{"formula": "NO/Ge(100)-(2×1)-H (one H bonded to each dimer atom)", "case": "coverage 0.78 per nm², reacted: its N on 2 Ge, inserted into a surface bond, and in the surface 1 Ge-Ge bond opened", "xc": "RPBE-D3//r2SCAN+rVV10", "remark": "not checked against measurements; other products may be lower", "energy of reactive adsorption from the gas phase, negative for exothermic adsorption [eV]": -0.46}
{"formula": "HCOOH adsorbed on bare Ti(0001)", "case": "coverage 0.84 per nm², reacted: split into CHO2 (on Ti) and H (on Ti), 1 O-H bond opened", "xc": "r2SCAN+rVV10", "remark": "this method missed its lab check; the slab's magnetism is unchecked; the slab's magnetism is probably much exaggerated; other products may be lower", "energy of reactive adsorption from the gas phase, negative for exothermic adsorption [eV]": -5.68}
{"formula": "N₂H₄ on GaN(0001) terminated by a 3:1 mix of OH and H₂O on the top Ga atoms", "case": "coverage 0.95 per nm², reacted: N2H5 (with H from the surface, unbound)", "xc": "RPBE-D3//r2SCAN+rVV10", "remark": "not checked against measurements; the slab has an unscreened polarization field; the surface is metastable, as it has a lower form; other products may be lower", "energy of reactive adsorption from the gas phase, negative for exothermic adsorption [eV]": -0.97}
{"formula": "SiH₂Cl₂ over fluorinated c-In₂O₃(111) (bixbyite, 10.1 F per nm²)", "case": "coverage 0.56 per nm², reacted: split into SiH2FCl (with F from the surface, unbound) and Cl (on In), 1 Si-Cl bond opened", "xc": "RPBE-D3//r2SCAN+rVV10", "remark": "not checked against measurements; one of several forms of this termination; other products may be lower", "energy of reactive adsorption from the gas phase, negative for exothermic adsorption [eV]": -1.09}
{"formula": "HBr adsorbed on bare amorphous Al2O3", "case": "coverage 0.90 per nm², reacted: split into Br (on Al) and H (on O), 1 Br-H bond opened", "xc": "rev-vdW-DF2//r2SCAN+rVV10", "remark": "not checked against measurements; one small patch, and a learned potential made the glass; other products may be lower", "energy of reactive adsorption from the gas phase, negative for exothermic adsorption [eV]": -2.16}
{"formula": "Zr(NMe2)4 adsorbed on hydroxylated monoclinic HfO2(001), with 7.6 bridging OH per nm²", "case": "coverage 0.95 per nm², reacted: ZrC8H26N4 (with H2 from the surface, on O)", "xc": "r2SCAN+rVV10", "remark": "not checked against measurements; other products may be lower", "energy of reactive adsorption from the gas phase, negative for exothermic adsorption [eV]": -3.03}
{"formula": "GaEt3 adsorbed on fluorinated rutile SnO2(110), with 4.7 terminal F and 4.7 bridging F per nm²", "case": "coverage 0.78 per nm², reacted: split into GaC4H10 (on F) and C2H5 (on F), 1 Ga-C bond opened", "xc": "r2SCAN+rVV10", "remark": "not checked against measurements; electrons probably enter the slab's conduction band, so it's sensitive to the cell and method; depends on the slab's thickness; other products may be lower", "energy of reactive adsorption from the gas phase, negative for exothermic adsorption [eV]": -2.52}
{"formula": "O₃ adsorbate on NH₂-modified α-cristobalite SiO₂(101) (NH₂: 4.9 nm⁻²)", "case": "coverage 0.61 per nm², reacted: split into NOH2 (with NH2 from the surface, unbound) and O2 (on Si), 1 O-O bond opened", "xc": "RPBE-D3//r2SCAN+rVV10", "remark": "not checked against measurements; the surface is metastable, as it has a lower form; other products may be lower", "energy of reactive adsorption from the gas phase, negative for exothermic adsorption [eV]": -0.98}
{"formula": "Ta(NMe2)5 adsorbed on bare β-Si3N4(0001)", "case": "coverage 0.67 per nm², reacted: split into TaC8H23N4 (on N and Si), H (on N) and C2H6N (on Si), 1 Ta-N and 1 C-H bonds opened", "xc": "ωB97M-V//r2SCAN+rVV10", "remark": "not checked against measurements; the surface is metastable, as it has a lower form; other products may be lower", "energy of reactive adsorption from the gas phase, negative for exothermic adsorption [eV]": -6.17}
{"formula": "NF3 adsorbed on bare Cu2O(111)", "case": "coverage 0.81 per nm², reacted: split into NO (with O from the surface, unbound) and 3 × F (on Cu), 3 F-N bonds opened", "xc": "ωB97M-V//r2SCAN+rVV10", "remark": "not checked against measurements; other products may be lower", "energy of reactive adsorption from the gas phase, negative for exothermic adsorption [eV]": -1.70}
{"formula": "BCl3 adsorbed on hydroxylated tetragonal SrTiO3(001), SrO-ended, with 3.3 OH that bridge two Sr and 3.3 lattice OH per nm²", "case": "coverage 0.83 per nm², reacted: split into BCl2 (on O and Sr) and Cl (on Sr), 1 B-Cl bond opened", "xc": "rev-vdW-DF2//r2SCAN+rVV10", "remark": "not checked against measurements; the real surface's reconstruction is left out; the surface is metastable, as it has a lower form; other products may be lower", "energy of reactive adsorption from the gas phase, negative for exothermic adsorption [eV]": -3.10}
{"formula": "Cl2 adsorbed on θ-TaN(0001), with a full layer of NH in the places of the next N", "case": "coverage 1.12 per nm², reacted: split into 2 × Cl (unbound), 1 Cl-Cl bond opened", "xc": "r2SCAN+rVV10", "remark": "not checked against measurements; an idealized termination; other products may be lower", "energy of reactive adsorption from the gas phase, negative for exothermic adsorption [eV]": -1.47}